Simulation summary

According to r2SCAN+rVV10//rev-vdW-DF2, MoOCl4(ads) → MoCl4(ads) + O(ads) on Mo(110) at a Cl precoverage of 5.3 nm⁻² (surface cell area 1.12 nm²) (remark: the same calculation in rev-vdW-DF2 missed its lab check on clean surfaces' barriers; the layer rearranges into a higher form than its reference, and a lower one may exist; it may split as it lands; the saddle has no imaginary mode on a rigid slab; the barrier may be too low, as DFT didn't follow the whole path) has an energy barrier for the surface reaction from the adsorbed initial state of 0.41 eV and a reverse activation barrier from the separately adsorbed products of 1.46 eV.